1. WZ AlAs, biaxially strained by -3% in the (0001) plane: DFT (PBEsol) ε_s 11 [experiment: unstrained AlAs (zincblende, F-43m): static permittivity = 10.1 (300 K)]
2. wurtzite BeSe (P63mc): DFT (PBE) ε_s 8
3. moissanite-6H (SiC), pressure 12 GPa, P63mc form 2 before optimization: DFT (PBEsol) ε_s 10 [experiment: SiC (α, 6H, P63mc) at ambient pressure: static permittivity = 10.2]
4. Na3BrI2 (P-3m1), biaxially strained by +2% in the (0001) plane: DFT (PBE) ε_s 8